Relaxed structures from a DFT study of these cases:
- the reaction Hf* + Cl* + H2O(g) → Hf(OH)* + HCl(g) at a top Hf atom (originally bonded to 4 O and 3 Cl) on chlorinated monoclinic HfO2(-111), with 9.2 Cl per nm²
- the reaction Hf(OH)* + 3 Cl* → Hf vacancy + HfCl3(OH)(g) at a top Hf atom (originally bonded to 4 O and 3 Cl) on chlorinated monoclinic HfO2(-111), with 9.2 Cl per nm²
- the reaction Hf* + 4 Cl* → Hf vacancy + HfCl4(g) at a top Hf atom (originally bonded to 4 O and 3 Cl) on chlorinated monoclinic HfO2(-111), with 9.2 Cl per nm²
- the reaction Hf* + 4 Cl* + H2O(g) → Hf vacancy + HfCl3(OH)(g) + HCl(g) at a top Hf atom (originally bonded to 4 O and 3 Cl) on chlorinated monoclinic HfO2(-111), with 9.2 Cl per nm²
- a top Hf atom (originally bonded to 4 O and 3 Cl) carrying 1 OH (the surface has 1 Cl fewer) on chlorinated monoclinic HfO2(-111), with 9.2 Cl per nm²

They can include metastable forms and reference structures, such as a clean host or a free molecule. Learned potentials proposed many of the starting structures, and made any amorphous part.

A slab (23 Cl, 1 H, 36 Hf and 61 O atoms), relaxed in r2SCAN+rVV10 with the first 42 atoms held:
121
Lattice="11.8704 0 0 -4.9449 11.0328 0 0 0 30" pbc="T T F"
Cl 4.511 2.11 6
Cl -1.092 5.788 6.001
Cl 5.171 9.465 6
Cl -0.351 2.509 6.469
Cl 5.913 6.187 6.468
Cl 0.31 9.863 6.469
Cl 7.944 3.608 6.684
Cl 2.34 7.286 6.684
Cl -3.265 10.963 6.684
Cl 7.888 0.628 6.99
Cl 2.283 4.305 6.99
Cl -3.322 7.982 6.99
O 10.39 0.469 8.192
Hf 9.594 2.335 8.177
O 4.785 4.146 8.191
Hf 3.989 6.012 8.177
O -0.821 7.824 8.192
Hf -1.616 9.69 8.177
Hf 3.752 2.41 8.281
Hf -1.853 6.087 8.281
Hf 4.413 9.765 8.281
O 4.139 0.48 8.472
O -1.466 4.158 8.473
O 4.799 7.835 8.473
Hf 6.124 0.074 8.667
Hf 0.519 3.752 8.666
Hf 6.784 7.429 8.666
O 1.78 2.051 8.759
O 8.045 5.729 8.76
O 2.44 9.406 8.759
Hf 0.452 0.42 8.874
Hf 6.717 4.098 8.874
Hf 1.112 7.775 8.874
O 5.896 2.092 9.122
O 0.29 5.77 9.121
O 6.556 9.447 9.121
O -0.585 2.196 9.509
O 5.681 5.873 9.509
O 0.076 9.551 9.509
O 8.383 2.891 9.671
O 2.777 6.569 9.671
O -2.828 10.246 9.671
O 3.76 2.931 10.394
O -1.837 6.587 10.392
O 4.416 10.277 10.38
O 6.613 0.195 10.743
O 7.287 7.536 10.742
O 1.025 3.885 10.762
O 0.221 0.289 10.992
O 6.493 3.955 10.986
O 0.886 7.641 10.976
Hf 5.43 2.035 11.287
Hf -0.162 5.714 11.29
Hf 6.105 9.366 11.265
O -1.411 4.076 11.446
O 4.858 7.756 11.435
O 4.181 0.411 11.455
Hf -0.269 2.319 11.632
Hf 6.003 5.974 11.619
Hf 0.356 9.671 11.606
Hf 8.535 3.463 11.669
Hf 2.93 7.165 11.664
Hf -2.699 10.835 11.686
O 4.065 5.381 11.827
O -1.551 9.045 11.822
O 9.68 1.665 11.855
Hf 8.404 0.056 11.957
Hf 2.83 3.756 11.992
Hf -2.782 7.411 11.989
O 1.758 1.842 12.293
O 8.049 5.466 12.277
O 2.36 9.186 12.285
O 7.232 1.9 12.523
O 1.675 5.634 12.54
O -3.987 9.264 12.484
O 4.498 2.836 12.896
O -1.092 6.523 12.883
O 5.08 10.105 12.874
O -0.135 2.924 13.649
O 6.135 6.463 13.605
O 0.471 10.242 13.669
O 8.862 3.549 13.758
O 3.323 7.418 13.804
O -2.401 10.942 13.76
O -3.243 7.319 14.106
O 3.051 11.009 14.13
O 2.395 3.715 14.164
O 0.184 0.158 14.421
Hf 1.554 1.706 14.41
Hf 7.818 5.34 14.395
Hf 2.083 9.073 14.389
O 0.879 7.425 14.5
Hf 7.754 2.005 14.577
O 6.492 3.727 14.58
Hf 2.211 5.747 14.598
Hf -3.65 9.345 14.575
O 4.182 5.324 14.806
O -1.586 8.947 14.822
O 9.723 1.58 14.934
Hf 5.22 10.655 14.889
Hf 4.51 3.378 15.005
Hf -1.127 7.041 14.991
O -2.137 5.286 15.121
Hf 5.012 7.223 15.121
O 6.337 8.799 15.079
O 3.431 1.625 15.2
Hf -1.344 3.425 15.168
Hf -0.807 10.757 15.16
O 3.846 9.063 15.571
Cl 6.007 1.357 16.214
Cl 0.415 5.179 16.232
H 3.848 9.308 16.524
Cl 0.392 2.232 16.614
Cl 6.727 6.154 16.595
Cl 0.868 9.444 16.639
Cl 8.565 3.248 16.84
Cl -2.864 10.491 16.778
Cl 3.088 6.787 16.879
Cl 4.034 3.663 17.341
Cl -1.807 7.295 17.304
Cl 5.158 10.764 17.367

A slab (23 Cl, 1 H, 36 Hf and 61 O atoms), relaxed in r2SCAN+rVV10 with the first 42 atoms held:
121
Lattice="11.8704 0 0 -4.9449 11.0328 0 0 0 30" pbc="T T F"
Cl 4.511 2.11 6
Cl -1.092 5.788 6.001
Cl 5.171 9.465 6
Cl -0.351 2.509 6.469
Cl 5.913 6.187 6.468
Cl 0.31 9.863 6.469
Cl 7.944 3.608 6.684
Cl 2.34 7.286 6.684
Cl -3.265 10.963 6.684
Cl 7.888 0.628 6.99
Cl 2.283 4.305 6.99
Cl -3.322 7.982 6.99
O 10.39 0.469 8.192
Hf 9.594 2.335 8.177
O 4.785 4.146 8.191
Hf 3.989 6.012 8.177
O -0.821 7.824 8.192
Hf -1.616 9.69 8.177
Hf 3.752 2.41 8.281
Hf -1.853 6.087 8.281
Hf 4.413 9.765 8.281
O 4.139 0.48 8.472
O -1.466 4.158 8.473
O 4.799 7.835 8.473
Hf 6.124 0.074 8.667
Hf 0.519 3.752 8.666
Hf 6.784 7.429 8.666
O 1.78 2.051 8.759
O 8.045 5.729 8.76
O 2.44 9.406 8.759
Hf 0.452 0.42 8.874
Hf 6.717 4.098 8.874
Hf 1.112 7.775 8.874
O 5.896 2.092 9.122
O 0.29 5.77 9.121
O 6.556 9.447 9.121
O -0.585 2.196 9.509
O 5.681 5.873 9.509
O 0.076 9.551 9.509
O 8.383 2.891 9.671
O 2.777 6.569 9.671
O -2.828 10.246 9.671
O 3.759 2.929 10.392
O -1.842 6.589 10.387
O 4.421 10.28 10.384
O 6.621 0.195 10.748
O 7.288 7.538 10.743
O 1.019 3.873 10.753
O 0.226 0.291 10.987
O 6.495 3.965 10.985
O 0.888 7.646 10.983
Hf 5.432 2.038 11.286
Hf -0.16 5.709 11.284
Hf 6.104 9.373 11.266
O 4.187 0.412 11.445
O 4.851 7.761 11.43
O -1.412 4.08 11.455
Hf -0.273 2.316 11.632
Hf 5.994 5.986 11.624
Hf 0.375 9.674 11.622
Hf 8.53 3.473 11.672
Hf 2.922 7.161 11.664
Hf -2.688 10.842 11.671
O 4.066 5.374 11.829
O -1.544 9.05 11.827
O 9.675 1.676 11.862
Hf 8.413 0.057 11.966
Hf 2.825 3.749 11.988
Hf -2.777 7.412 11.978
O 1.75 1.839 12.297
O 8.032 5.478 12.3
O 2.396 9.186 12.294
O 7.229 1.918 12.516
O 1.647 5.601 12.522
O -3.977 9.265 12.492
O 4.494 2.838 12.895
O -1.095 6.527 12.876
O 5.138 10.139 12.879
O 6.142 6.568 13.613
O -0.158 2.891 13.665
O 0.516 10.28 13.655
O -2.372 10.952 13.748
O 8.856 3.553 13.767
O 3.264 7.314 13.751
O 7.991 0.018 14.12
O -3.227 7.344 14.114
O 2.38 3.701 14.159
O 0.195 0.109 14.444
Hf 1.543 1.688 14.418
Hf 7.81 5.366 14.417
Hf 2.179 9.053 14.416
O 0.876 7.426 14.498
Hf -3.539 9.365 14.548
Hf 7.725 2.033 14.57
O 6.471 3.76 14.552
Hf 2.162 5.727 14.585
O 4.147 5.331 14.819
O -1.527 8.972 14.804
Hf 5.174 10.689 14.92
O 9.675 1.592 15.022
Hf 4.491 3.388 15.004
Hf -1.108 7.049 14.98
O -2.133 5.299 15.096
Hf 4.934 7.214 15.107
Hf -0.738 10.785 15.141
O 3.442 1.63 15.181
Hf -1.356 3.434 15.182
O 4.018 9.041 15.263
O 6.519 8.774 15.454
Cl 6.001 1.426 16.249
Cl 0.381 5.189 16.259
H 6.448 9.055 16.4
Cl 0.399 2.243 16.614
Cl 6.645 6.096 16.607
Cl 0.917 9.493 16.622
Cl 8.544 3.33 16.848
Cl 3.013 6.906 16.816
Cl -2.802 10.525 16.767
Cl 3.921 3.694 17.324
Cl -1.858 7.327 17.273
Cl 5.384 10.661 17.376

A molecule (3 Cl, 1 H, 1 Hf and 1 O atoms), relaxed in r2SCAN+rVV10:
6
pbc="F F F"
Hf 0.098 -0.272 0.279
Cl 1.275 -1.994 -0.736
Cl -1.825 -1.109 1.266
Cl 1.426 0.744 1.885
O -0.378 0.993 -1.014
H -0.596 1.639 -1.68
